Computed values

crystal; space group; system; functional; result
Be2SnGeAs4; I-4; -; AMSET without the carriers' screening of phonons (r2SCAN's bands fitted to HSE06's, with spin-orbit coupling); "n-type Seebeck coefficient S (10¹⁹ cm⁻³, 900 K, AMSET) -443 uV/K; 1/τ_POP (electrons, pure crystal, 900 K) 39.5 per ps; fraction of electron scattering due to polar phonons in the pure crystal at 900 K 89 %; electrical conductivity at an electron concentration of 10¹⁹ cm⁻³ and 900 K (AMSET) 102 S/cm"
Na3InO3; P2_1/c; temperature: 900, bands: hse06, carriers: electrons, doping: 19; AMSET without the carriers' screening of phonons (r2SCAN's bands fitted to HSE06's, with spin-orbit coupling); "n-type Seebeck coefficient S (10¹⁹ cm⁻³, 900 K, AMSET) -311 uV/K; maximum n-type power factor at 900 K (AMSET) 2.1 μW/(cm K²); AMSET-calculated best-axis power factor (PF) at 900 K, maximized over electron concentration 2.2 μW/(cm K²); best-to-worst-axis S²σ ratio at 900 K from AMSET, at the electron concentration that maximizes the best-axis S²σ 1.1; peak n-type ZT at 900 K with an assumed lattice thermal conductivity 0.17"
MgBe2Se3; Cmc2_1; temperature: 900, bands: hse06, carriers: electrons, doping: 19; AMSET without the carriers' screening of phonons (r2SCAN's bands fitted to HSE06's, with spin-orbit coupling); "n-type Seebeck coefficient S (10¹⁹ cm⁻³, 900 K, AMSET) -522 uV/K; maximum n-type power factor at 900 K (AMSET) 30.8 μW/(cm K²); AMSET-calculated best-axis power factor (PF) at 900 K, maximized over electron concentration 33.1 μW/(cm K²); best-to-worst-axis S²σ ratio at 900 K from AMSET, at the electron concentration that maximizes the best-axis S²σ 1.1; peak n-type ZT at 900 K with an assumed lattice thermal conductivity 1.43"
Cu2AlBSe4; I-4; -; AMSET without the carriers' screening of phonons (r2SCAN's bands fitted to HSE06's, with spin-orbit coupling); "n-type Seebeck coefficient S (10¹⁹ cm⁻³, 900 K, AMSET) -438 uV/K; 1/τ_POP (electrons, pure crystal, 900 K) 90.1 per ps; fraction of electron scattering due to polar phonons in the pure crystal at 900 K 88 %"
Mg3CdSe4; P-43m; -; AMSET without the carriers' screening of phonons (r2SCAN's bands fitted to HSE06's, with spin-orbit coupling); "n-type Seebeck coefficient S (10¹⁹ cm⁻³, 900 K, AMSET) -236 uV/K; 1/τ_POP (electrons, pure crystal, 900 K) 191.4 per ps; best-to-worst-axis S²σ ratio at 900 K from AMSET, at the electron concentration that maximizes the best-axis S²σ 1.0"
Zn3BeTe4; P-43m; temperature: 900, carriers: electrons, doping: 19; AMSET, without screening, in r2SCAN with spin-orbit coupling; n-type Seebeck coefficient S (10¹⁹ cm⁻³, 900 K, AMSET) -461 uV/K
InAlSb2; P-4m2; -; AMSET without the carriers' screening of phonons (r2SCAN's bands fitted to HSE06's, with spin-orbit coupling); "n-type Seebeck coefficient S (10¹⁹ cm⁻³, 900 K, AMSET) -305 uV/K; 1/τ_POP (electrons, pure crystal, 900 K) 26.9 per ps"
MgGa2SnN4; Pc; temperature: 900, bands: hse06, carriers: electrons, doping: 19; AMSET without the carriers' screening of phonons (r2SCAN's bands fitted to HSE06's, with spin-orbit coupling); "n-type Seebeck coefficient S (10¹⁹ cm⁻³, 900 K, AMSET) -220 uV/K; maximum n-type power factor at 900 K (AMSET) 5.1 μW/(cm K²); AMSET-calculated best-axis power factor (PF) at 900 K, maximized over electron concentration 5.3 μW/(cm K²); best-to-worst-axis S²σ ratio at 900 K from AMSET, at the electron concentration that maximizes the best-axis S²σ 1.1; peak n-type ZT at 900 K with an assumed lattice thermal conductivity 0.34"